Calculated properties

According to PBEsol, cubic Sc3AlO [Pm-3m, no. 221] (in the unit cell of Sc3GaO) has a resistivity ρ at 300 K of 24.9 μΩ-cm.

According to HSE03, TiAg3 [P63/mmc] (+2% biaxial strain in the (0001) plane) (remark: doubtful) has an average volume per atom of 18.2 Å3/atom.